{"formula": "NaSbO3", "sg": "Cmcm", "case": "(010) surface", "xc": "r²SCAN", "E_vac − E_VBM [eV]": 3.88}
{"formula": "(0001)-oriented rhombohedral Hg₃P₂ surface", "sg": "R3̄m, no. 166", "xc": "r2SCAN+rVV10", "E_vac − E_VBM [eV]": 5.59}
{"formula": "(210)-oriented cubic Ba₂LaPaO₆ surface", "sg": "Fm3̄m, no. 225", "xc": "r²SCAN", "E_vac − E_VBM [eV]": 3.81}
{"formula": "Mg3As2", "sg": "Ia-3", "case": "(111) surface", "xc": "r²SCAN", "E_vac − E_VBM [eV]": 4.49}